{"compound": "Sm2HfN3", "space_group": "Fddd", "method": "DFT-r2SCAN", "bulk modulus [GPa]": 193}
{"compound": "Be2S26Zn25", "space_group": "Imm2", "method": "DFT-r2SCAN", "bulk modulus [GPa]": 72}
{"compound": "ordered Na0.5Li1.5O", "space_group": "P4/nmm", "method": "DFT-r2SCAN", "bulk modulus [GPa]": 78}
{"compound": "G-La2Si2O7", "space_group": "P21/c", "method": "DFT-r2SCAN", "bulk modulus [GPa]": 88}